Calculated properties

[r²SCAN] amorphous indium gallium oxide with an atomic In:Ga ratio of 3:1, O atom (bonded to 4 In at 2.17 to 2.31 Å), sample 2, generated by quenching, no defect introduced (remark: such values missed their lab check; a learned potential made the glass; the sign means little, as η is near 1): ¹⁷O quadrupolar coupling constant C_Q = 2.44 MHz, EFG asymmetry parameter η = 0.96
[r²SCAN] a-In–Ga–Zn–O with cation ratio In:Ga:Zn = 1:4:1, H atom (of a hydroxyl; nearest O at 0.991 and 1.71 Å; its O has Ga at 2.01 Å (which has 5 O), Ga at 2.11 Å (6 O), In at 2.25 Å (5 O)) at an O vacancy holding two H (charge +2; as one H on metal and a hydroxyl; the missing O was bonded to 3 Ga; nearest metals Ga at 1.8 Å, Ga at 2.4 Å, Ga at 2.8 Å, Ga at 2.9 Å and Ga at 3.1 Å) (remark: such values missed their lab check, which had only other elements; a learned potential made the glass): C_Q (e²qQ/h) of ²H = 0.214 MHz, EFG asymmetry parameter η = 0.05
[ωB97M-V//ωB97X-D3(BJ)] reactant complex of the gas-phase oxidative addition Rh(acac)(CO) + CH3OH → RhH(CH3O)(acac)(CO), singlet; acac: acetylacetonate (remark: not checked against measurements): enthalpy minus the summed enthalpies of the isolated reactants, all at 298 K = -109.3 kJ/mol
[transition-state theory on RPBE//r²SCAN+rVV10] beta-Si3N4 (0001) surface, 6.0 NH2/nm² + 6.0 NH/nm², reaction N-H* + WCl5 → N-WCl4* + HCl (first ligand exchange), periodic surface cell, 1.50 nm² (remark: r2SCAN+rVV10 missed its lab check on barriers; a lower path may exist): log10 of the gas-surface reaction rate in s⁻¹ per free site at a reactant gas pressure of 1 Torr and 400 °C = -6.5
[rev-vdW-DF2 on r²SCAN+rVV10 geometries] organosilicate glass (SiCOH) with one methyl group to three Si (modelled as Si30C10O55H30), reaction Si-O + H2 → Si-H + H-O of one molecule with one Si-O bond, at one 1.63 Å bond picked for a low product, with the attacked Si bonded to 3 O and 1 C, and the leaving O to 2 Si at an angle of 145° to the bond (remark: not checked against measurements; the glass is a bond-switching model): encounter complex energy relative to the infinitely separated molecule and glass = -0.06 eV
[r²SCAN+rVV10//rev-vdW-DF2] *CH3O → *HCHO + *H on C54-TiSi2(111) (Si-terminated) (remark: not checked against measurements): ΔEr (each adsorbed species calculated separately) = 0.40 eV
[harmonic transition-state theory on rev-vdW-DF2] elementary step CH2CH* + * → CH2C* + H* on CoSi2(111) with Si termination (remark: this method missed its lab check on barriers): lg(k_fwd/s⁻¹) at 200 °C = 2.4, lg(k_fwd/s⁻¹) at 300 °C = 4.4, lg(k_fwd/s⁻¹) at 400 °C = 5.9, log10(k_rev/s⁻¹) at 300 °C, per site at unit coverages = 8.6
[LDA] wz-AlN:Zn,V with 16.7% Zn and 8.33% V as percentages of all cation sites, zero pressure, one Al36Zn8V4N48 SQS, single-domain state (remark: not checked against measurements; the gap is narrow, which makes responses unsure): C11 = 348 GPa, C12 = 143 GPa, C13 = 118 GPa, C33 = 331 GPa, C44 = 95 GPa
[ωB97M-V without VV10//ωB97X-D3(BJ)] gaseous FeCp(SiH3)(CO), name: carbonyl(cyclopentadienyl)(silyl)iron: permanent electric dipole moment = 2.69 D
[r²SCAN+rVV10] (benzene)(1,3-cyclohexadiene)ruthenium adsorbed on Si(100)-(2×1), with one OH and one H on each dimer, and every OH on the same side of the row, coverage 0.85 per nm², intact: min. nonbonded d(Ru···H), Ru in adsorbate, H in surface = 2.71 Å, largest change in Ru-C bond length on adsorption = 0.050 Å, largest change in C–C bond distance upon adsorption = 0.012 Å
[r²SCAN ΔSCF] HfZrO4 (Pc), Va_O, polar orthorhombic phase, Hf and Zr in alternate (001) planes, charge 0, on the O site with 2 Hf at 2.12 to 2.24 Å and 2 Zr at 2.15 to 2.26 Å, atom: Hf with 6 O at 2.05 to 2.22 Å, 2.1 Å from the defect (remark: such values missed their lab check, which had only other elements; the frozen core may make Hf's shifts 10 to 20% too large): change in hafnium 4f binding energy from its perfect-crystal value = -0.49 eV, Hf 4f initial-state CLS vs. defect-free bulk = -0.08 eV, final-state term of the Hf 4f CLS (referenced to the defect-free bulk) = -0.41 eV
[transition-state theory on r²SCAN+rVV10] clean Ge-terminated Si(001)-(2×1), reaction Bi (second layer) + Ge (top layer) → Bi (top layer) + Ge (second layer) (direct exchange between the top two layers; the two bonded atoms swap places directly, with no adatom or vacancy to help), periodic surface cell, 2.36 nm² (remark: not checked against measurements): log10 of k in 1/s for the activated step at a temperature of 400 °C = 8.0, log10 of k in 1/s for the activated step at a temperature of 600 °C = 9.1, log10 of k in 1/s for the activated step at a temperature of 800 °C = 9.9, log10 of k in 1/s for the activated step at a temperature of 1000 °C = 10.4